Formula, Symmetry, Case, Functional, Remark, p-orbital spin population in the atom's PAW sphere [electrons]
quartz (silicon dioxide), P3₂21, "Sn–O defect pair (Sn_Si–Oᵢ), charge +2, spin 1, about C1 symmetry, nucleus: O with 1 O at 1.22 Å, part of the defect and with the most spin", HSE06, -, 1.004
β-trisilicon tetranitride, P6₃/m, "Y incorporated on the Si sublattice, charge 0, spin 1/2, about Cs symmetry, nucleus: N with 2 Si at 1.73 Å and 1 Y at 2.17 Å, with the most spin", HSE06, -, 0.457
α-Al2O3, R-3c, "vacancy of O next to a vacancy of O, charge -1, spin 1/2, about Ci symmetry, nucleus: O with 4 Al at 1.85 to 2.01 Å, 3.2 Å from the atom with the most spin, mean of 2 alike", HSE06, -, 0.014
monoclinic hafnium dioxide, -, "Sn–H defect pair (Sn_Hf–Hᵢ), charge 0, spin 1/2, about C1 symmetry, nucleus: O with 2 Hf at 2.02 to 2.10 Å and 1 Sn at 2.05 Å, 2.05 Å from the atom with the most spin", HSE06, this charge is never the stable one, 0.052